First-principles data

## Cr$_{3}$GaZn$_{2}$Te$_{8}$ (R-3m), (0001) facet, Zn-terminated, with 4 Te beneath
r²SCAN+rVV10 results
work function Φ: 5.70 eV

## AlPtBa (P4/nmm)
r²SCAN+rVV10 results
heat of formation: -0.86 eV per atom

## Al$_{5}$Y$_{3}$O$_{12}$ garnet, Mg$_\text{Y}$ center
DD-RSH-CAM results
E$_{ZPL}$ (electron capture, initial charge 0): 5.65 eV
Franck–Condon shift for electron capture at charge 0: 1.57 eV
mean phonon energy ħω for electron capture at q = 0: 68 meV
HR factor S, lower limit (e⁻ capture, charge state 0): 23.2
classical electron capture barrier ΔE$_{b}$ (initial charge 0): 2.64 eV
peak photon energy emitted if electron capture by the 0 charge state is radiative: 4.07 eV

## IrErSi (Pnma), (001) facet, Er-terminated, with Si beneath
r2SCAN results
outward relaxation of surface Er atoms relative to the slab center: -0.06 angstrom

## baddeleyite-type TaON, N$_\text{i}$ center, Δμ at the growth limit of lowest defect ΔH$_{f}$
r²SCAN with HSE06 band edges results
remark: further charges may be stable
defect formation energy ΔH$_{D}$,q (q = -3, E$_{F}$ = E$_{V}$): 12.82 eV

## CdI2-type CoBr$_{2}$, (10-10) facet, Br-terminated, with Co beneath
r²SCAN+U+rVV10 results
on-site magnetic moment μ of the outermost Co atoms: 2.64 Bohr magnetons

## Ba2La2Se5 (Cmce), (100) surface, ending in Ba over 2 Se, from the bulk band edges
r²SCAN+rVV10 results
E$_{vac}$ − E$_{VBM}$: 2.93 eV

## SnAg$_{2}$BaS$_{4}$ (I222), (011) facet, terminated by half a layer of Ba, with S beneath, from the bulk band edges
r2SCAN results
E$_{vac}$ − E$_{CBM}$: 2.64 eV